Calculated properties

When Ta(NtBu)(NEt2)3 adsorbed on bare Mo(110) (coverage 0.65 per nm², intact) is calculated with vdW-DF2, the min. d(Ta–Mo), adsorbate Ta to surface Mo is 2.80 Å.